First-principles data

At the DFT-r2SCAN level, the (10-3) surface plane of luberoite (Pt$_{5}$Se$_{4}$) shows a surface energy per unit area of 0.65 J/m^2.

At the DFT-r2SCAN level, Rh$_{2}$Ir (Cmcm, no. 63) shows a shear modulus μ of 161 GPa and a Young's modulus of 412 GPa.

At the a fit to the RPA's screening (on r2SCAN's bands) level, K2TaSbO6 (Fm-3m) shows a range-separation parameter of the model dielectric function of 1.44 Å⁻¹.

At the r2SCAN+rVV10 level, Cs2Hf(O2)F4 (C2) shows a net spin moment of 0.00 Bohr magnetons per atom.

At the DD-r2SCANH with spin-orbit coupling level, TiSnF6 (Cc) shows a smallest vertical gap relative to the band gap E$_{g}$, both from DD-r2SCANH of 0.00 eV.

According to DFT-r2SCAN, the (010) surface of BiAsO3 (Cc) has a surface energy per unit area of 0.53 J/m^2.

At the DFT-r2SCAN level, diindium trioxide (In$_{2}$O$_{3}$) (Pbcn, no. 60) shows an electron Fröhlich coupling constant α of 0.87, a Fröhlich polaron binding energy for electrons of 56.6 meV, an effective mass of the large electron polaron of 0.208 m0, a mean LO-phonon energy E$_{LO}$ of 65 meV, an ε$_{∞}$ (polaron model input) of 4.68 and a zero-frequency permittivity ε(0) used in polaron modelling of 13.5.

At the r2SCAN+U level, Ca$_{2}$NiSbO$_{6}$ (P-1, no. 2) shows a shear modulus μ of 79 GPa and a Young's modulus of 202 GPa.

At the DFT-r2SCAN level, Ca$_{4}$LaBiTe$_{4}$ (I4/m, no. 87) shows a B$_{0}$ of 41 GPa.

According to r2SCAN+U, the (100) surface plane of nickel(II) dichromate (NiCr$_{2}$O$_{7}$) (P2$_{1}$, no. 4) has a surface energy per unit area of 0.37 J/m^2.

According to DFT-r2SCAN, TiPdPb (F-43m) has a net spin moment of 0.00 Bohr magnetons per atom.

At the DFT-r2SCAN level, K7Pd6Se12I (R3m) shows a B$_{0}$ of 29 GPa.

According to DFT-r2SCAN, Ca$_{3}$Hf$_{5}$N$_{8}$ (R-3m, no. 166) has a V/N of 12.5 A^3/atom.

According to DFT-r2SCAN, ScRe$_{2}$C$_{2}$ (R-3m, no. 166) has a net spin moment of 0.00 Bohr magnetons per atom.

At the r2SCAN+rVV10 level, a FeSeS(010) slab (Pmn2$_{1}$, no. 31) (spin polarization neglected) shows a surface energy per unit area of 1.39 J/m^2.

At the Boltzmann equation in r2SCAN+U level, WMo$_{2}$O$_{6}$ (Pbcn, no. 60) (remark: without scattering by spins) shows a lattice thermal conductivity anisotropy κ$_{max}$/κ$_{min}$ at 300 K (r2SCAN+U, BTE) of 1.48, a κ$_{lat}$ along the lowest-conductivity axis (T = 300 K, BTE, r²SCAN+U) of 14.02 W m⁻¹ K⁻¹ and a κ$_{l}$,avg at T = 300 K from r²SCAN+U of 18.0 W m⁻¹ K⁻¹.